Simulation summary

With r2SCAN meta-GGA, we obtain for monoclinic Cr2V6Ti [#12] a mean Cr spin moment together with the spin it induces in its surroundings of 0.93 μ_B.
Calculations on Rb2H2P2O6·2H2O [P21/c] with r2SCAN meta-GGA yield a closest H–O contact distance of 0.97 Å, a closest P–O contact distance of 1.50 Å and a closest Rb–O contact distance of 2.93 Å.
With r2SCAN meta-GGA, we obtain for hexagonal Al3PdRhNiZr3 [#174] a principal EFG component V_zz at the Zr site of 3.46 ×10²¹ V/m², an asymmetry parameter η of the Zr EFG tensor of 0.38, a Zr quadrupolar coupling magnitude of 14.7 MHz, a highest ν_NQR(Zr) of 4.30 MHz, a principal EFG component V_zz at the Ni site of 3.42 ×10²¹ V/m² and an asymmetry parameter η of the Ni EFG tensor of 0.00.
With HSE06 hybrid DFT, we obtain for trigonal VBi4Te7 [#164] a theoretical min. direct gap of 1.00 eV.
With r2SCAN meta-GGA, we obtain for monoclinic Ru3CoAs8 [#10] an unscreened free-carrier plasma energy ħω_p of 1.24 eV, a smallest principal value of unscreened ħω_p of 0.55 eV, a lowest plasmon excitation energy of 21.56 eV, a threshold photon energy ħω_ib for interband absorption of 0.33 eV, a solar absorptivity of the opaque material of 55 % and a visible transmittance T_vis at a film thickness of 10 nm of 25 %.
Calculations on tetragonal Rh9FeMn2 [#123] with r2SCAN meta-GGA yield an average Bader charge of Mn of 0.92 e, an average Bader charge of Fe of 0.79 e and an average Bader charge of Rh of -0.29 e.
With r²SCAN+rVV10, we obtain for Ag6PtCl12 [R-3] an intraband plasma frequency of 0.74 eV, a √⟨v_F²⟩ of 1.18 ×10⁵ m/s, an electrical resistivity times electron MFP of 117 ×10⁻¹⁶ Ω m², a lowest free-carrier plasma energy of 0.18 eV, an ω_p,max of 0.90 eV and a resistivity × MFP along the best axis of 80.8 ×10⁻¹⁶ Ω m².
Calculations on CsRaPSe4 [P21/m] with r²SCAN+rVV10 yield a cell volume per atom of 33.7 Å³/atom.
With r2SCAN meta-GGA, we obtain for tetragonal U2Ra3N6 [#139] a N(E_F) with SOC of 0.26 per eV per atom.
Calculations on tetragonal MgCa2Sr2 [#139] with r2SCAN meta-GGA yield a Ca quadrupolar coupling magnitude of 0.049 MHz, a highest ν_NQR(Ca) of 0.011 MHz, a principal EFG component V_zz at the Mg site of 0.09 ×10²¹ V/m², an asymmetry parameter η of the Mg EFG tensor of 0.00, a Mg quadrupolar coupling magnitude of 0.450 MHz and a highest ν_NQR(Mg) of 0.135 MHz.
With r²SCAN+U, we obtain for cubic scandium chromite [#198] an electron DOS mass m_de of 10 m₀, a conduction band effective density of states N_c at 300 K of 8.5e+20 cm⁻³, an energy distance to the next-lowest conduction band with the same spin orientation of 0.01 eV, a hole eff. mass of 10 m₀, an effective hole mass for density of states calculations of 13 m₀ and an effective density of states for holes at T = 300 K of 1.2e+21 cm⁻³.
Calculations on CdFe2PaO6 [P1] with r²SCAN+U yield a net μ_spin (SOC) of 1.00 μB per formula unit.
Calculations on monoclinic Ni4VP16 [#15] with r2SCAN meta-GGA yield an avg. Bader vol. (V) of 9.2 Å³, an avg. Bader vol. (Ni) of 10.5 Å³ and an avg. Bader vol. (P) of 15.5 Å³.
Calculations on C5H5AuClNO [P-1] with r²SCAN+rVV10 yield an electron DOS mass m_de of 6.5 m₀, a conduction band effective density of states N_c at 300 K of 4.1e+20 cm⁻³, a CB1–CB2 separation of 0.18 eV, a hole eff. mass of 9.5 m₀, an effective hole mass for density of states calculations of 7.4 m₀ and an effective density of states for holes at T = 300 K of 5.1e+20 cm⁻³.
With r²SCAN+rVV10, we obtain for cubic V2CuTe4 [#227] a 5p-projected electron count per Te site in the occupied bands of 4.5 and a barycentre of the filled part of the Te 5p band referenced to the Fermi energy of -2.77 eV.
Calculations on tetragonal ZnPt6Mo [#123] with r2SCAN meta-GGA yield a logarithmic volume derivative of the magnetic moment of 2.31 and a bulk modulus B of 255 GPa.